Calculated properties

Crystal; Case; Functional; Mean Bader charge ⟨q_O⟩ of its bonding partners before the recoil [e]
initially bare monoclinic HfO2(-111), then modified (O replaced by 2 Br: 3.1 per nm²); recoil ejection of HfBr2 from the surface, kick along the outward normal to the group HfBr2 as a whole with ligands that it shared with its neighbours, which has 4 Hf-O and 3 Br-Hf bonds to the surface and whose Hf lies 2.50 Å below the highest atom, 1.31 nm² cell at 0 K; r2SCAN; -1.30